Computed values

* orthorhombic Au4InSb3 in Cmmm, No. 65: MACE-MPA-0 (machine-learned potential) shear modulus (Hill average) 11.71 GPa, Young's modulus (Hill average) 33.20 GPa, Poisson's ratio (Hill average) 0.418, longitudinal speed of sound in a polycrystal 2.745 km/s, transverse speed of sound in a polycrystal 1.031 km/s, elastic Debye temperature 120.9 K
* CrIr4Rh2Pd in P-4m2: PET-OMat-S (machine-learned potential) shear modulus (Hill average) 160.7 GPa, Young's modulus (Hill average) 403.1 GPa, elastic constant C11 426.8 GPa, elastic constant C12 200.8 GPa, elastic constant C13 191.9 GPa, elastic constant C33 438.6 GPa